Computed values

180° domain boundary on (31-40) in wurtzite ZnO, IDB* model, kink interval 3½ cells, step mechanism: kink motion, biaxial strain (in the plane perpendicular to the polarization axis): +2% / r2SCAN+rVV10 (remark: this method missed its lab check) / normal expansion at the domain wall, δ⊥ 6 pm
amorphous SiO2 of ordinary density, built by bond switching, one H2O molecule, at one cell's lowest site, centred 2.62 Å from the nearest atom of the undisturbed glass, closest contact H to O 2.00 Å / r2SCAN on r2SCAN+rVV10 geometries (remark: not checked against measurements; the glass is a bond-switching model) / E(host + dissolved gas) − E(host) − E(free gas) -0.35 eV
La3Ge3Cl2 (C2/m), r²SCAN geometry, b < c < a setting / r2SCAN+SOC + Boltzmann transport with a constant mean free path (remark: not checked against measurements; without dispersion, so weakly bound layers or chains may lie too far apart) / orbital contribution to the transverse MR ratio (3-axis avg., B·λ = 100 T·nm) 2.4 % / orbital contribution to the transverse MR ratio (3-axis avg., B·λ = 1000 T·nm) 56 % / longitudinal orbital MR (three-axis average, field × mean free path = 100 T nm) 1.3 % / longitudinal orbital MR (three-axis average, field × mean free path = 1000 T nm) 19 %
C vacancy near the interface of SiO2 on 4H-SiC(11-20), 0.8 Å into the 4H-SiC from interface 2, at a site bonded to 1 O + 3 Si / HSE06 hybrid DFT (remark: one site in one model; one charge is only metastable; the defect moves or rebonds away from this site; includes a wider rearrangement of the stack; this method missed its lab check; includes rebonding) / E_opt(-1 → 0) above EV of 4H-SiC 2.68 eV / E(q = 0, geometry of q = -1) − E(q = 0, relaxed geometry) 1.12 eV / mass-weighted atomic displacement on charge capture or emission, ΔQ (0/-1) 12.4 amu^½ Å
gas-phase reaction SiMe(NMe2)3 + NH3 → Si(NH2)(NMe2)3 + CH4 / transition-state theory on ωB97M(2)//PBE0-D3(BJ) (remark: not checked against measurements; the barrier from the reactants' complex may be much higher) / lg(k′/s⁻¹) at 200 °C and 100 Pa coreactant partial pressure, pseudo-first-order -24.2 / lg(k′/s⁻¹) at 300 °C and 100 Pa coreactant partial pressure, pseudo-first-order -19.6 / lg(k′/s⁻¹) at 400 °C and 100 Pa coreactant partial pressure, pseudo-first-order -16.3
bare W(110), reaction Mo(CO)6 → Mo(CO)5* + CO* at a full inhibitor layer of bis(dimethylamino)dimethylsilane (bound by SiMe2(NMe2)2 → SiC4H12N* + C2H6N*; 1.3 per nm²), 1.48 nm² cell / r2SCAN+rVV10 (remark: other bonds change too; the inhibitors move aside, over an unknown barrier) / interatomic distance between the reacting molybdenum and carbon atoms at the transition state 3.15 Å / interatomic distance between the reacting molybdenum and tungsten atoms at the transition state 3.60 Å / interatomic distance between the reacting carbon and tungsten atoms at the transition state 2.20 Å
isolated V⁰–Br⁰ atom pair, lowest electronic state found, relative to the separated-atom limit / scalar-relativistic LDA (remark: not checked against measurements) / interaction energy ΔE_int at 2 Å -3.727 eV
amorphous InZnO_x (In/Zn = 1/1), Zn atom (bonded to 4 O; 2.46 Å from the defect) at an O vacancy holding two H (charge +2; as one H on metal and a hydroxyl; the missing O was bonded to 2 In and 1 Zn; nearest metals Zn at 1.9 Å, In at 2.0 Å, In at 2.3 Å, In at 3.2 Å and In at 3.4 Å) / LAK on r2SCAN geometries (remark: such values missed their lab check; a learned potential made the glass) / ⁶⁷Zn quadrupolar coupling constant C_Q -17.4 MHz
dissociative electron attachment to gas-phase WHCl yielding WH⁻ + Cl / PBE0-D3(BJ)//ωB97X-D3(BJ) (remark: not checked against measurements) / thermochemical threshold at 0 K 3.57 eV
the gas-phase dissociative ionization e⁻ + GeF2 → GeF⁺ + F + 2 e⁻ / r2SCAN-D4//ωB97X-D3(BJ) (remark: not checked against measurements) / thermochemical threshold at 0 K 13.28 eV
wurtzite Al0.67Sc0.33N with Mg on 8.33% of the cation sites and Si on 8.33% of the cation sites, stress-free, one quasi-random Al24Sc16Si4Mg4N48 cell / r2SCAN+rVV10 / open-circuit longitudinal sound velocity along the c axis 8.60 km s⁻¹
SiO2 layer on a Si(111) substrate, interface no. 2 / TASK (remark: one small model of the interface; the same calculation in HSE06 missed its lab check) / height of the Si valence band maximum above that of amorphous SiO2 3.40 eV / CB offset for electrons in silicon at the barrier of amorphous SiO2, EC(a-SiO2) − EC(Si) 4.09 eV
c-boron nitride, V_{N}-C_{N} associate, in the q = +2 charge state / r2SCAN meta-GGA (remark: such values missed their lab check) / initial-state ΔBE(N 1s) vs. defect-free crystal (single atom at r = 2.2 Å from defect center) 1.39 eV / initial-state N 1s core-level binding-energy shift relative to the perfect crystal, averaged over 2 atoms 2.8 Å from the defect center 1.69 eV / initial-state N 1s core-level binding-energy shift relative to the perfect crystal, averaged over 4 atoms 3.3 Å from the defect center 1.72 eV / initial-state ΔBE(N 1s) vs. defect-free crystal (single atom at r = 3.8 Å from defect center) 1.76 eV
Ru(0001) with one top-layer Ru atom replaced by In / r2SCAN+rVV10 on rescaled rev-vdW-DF2 geometries (remark: the same calculation in rev-vdW-DF2 missed its lab check on pure metals) / ΔE_sub (In from InH3(g) − 3/2 H2(g), Ru to Ru(s)) -3.65 eV / ΔE_seg (this site minus the equivalent site at 4.2 Å depth) -2.54 eV
zinc-blende indium antimonide (F-43m), F_{Sb} / DD-RSH-CAM / distance between F and its nearest neighbor In in the +2 charge state 2.21 Å / off-center displacement of F (charge state +2) 1.04 Å / distance between F and its nearest neighbor In in the 0 charge state 2.21 Å / off-center displacement of F (charge state 0) 1.27 Å
a-InGaZnO4 with 6.9 OH/nm², reaction O-SiH2I* + H2O → O-SiH2(OH)* + HI (co-reactant's ligand exchange; following O-H* + SiH2I2 → O-SiH2I* + HI; the grafted Si is bonded to one O of the surface), cell cross-section 1.16 nm² parallel to the surface / RPBE//r2SCAN+rVV10 (remark: r2SCAN+rVV10 missed its lab check on barriers; a higher saddle may lie on the way; a lower path may exist; one patch of a glass that a learned potential made) / activation energy referenced to an intermediate 0.63 eV / energy of the transition state above the separated reactants 0.39 eV / backward barrier from an intermediate 1.25 eV / overall activation energy, largest rise from any state to a later one, with desorption included 1.07 eV